Computed values

| Crystal | Case | Theory | Remark | Mean Mo-Al bond length at the interface with the substrate, added-atom bonds only [angstrom] | Mean Mo-O bond length at the interface with the substrate, added-atom bonds only [angstrom] |
|---|---|---|---|---|---|
| bcc Mo(110) under a thin melt-quenched Al2O3 layer | layer of 49 atoms per nm², mean of 2 samples, 112 Å² surface cell | r2SCAN | a learned potential made the layer | 2.87 | 2.16 |